First-principles data

compound	symmetry	system	method	elastic strain energy [meV atom⁻¹]	σ<sub>uniaxial</sub> (tensile > 0) [GPa]
Tl<sub>6</sub>Sb<sub>5</sub>Bi	#115	-3% uniaxial strain along [100], other dimensions held	SevenNet-0 (machine-learned potential)	5.030	-1.356